Ba2Ir3CuSb4 (P-4m2, No. 115), 193Ir Mössbauer parameters
functional: r2SCAN
average isomer shift relative to Ir metal: -0.34 mm/s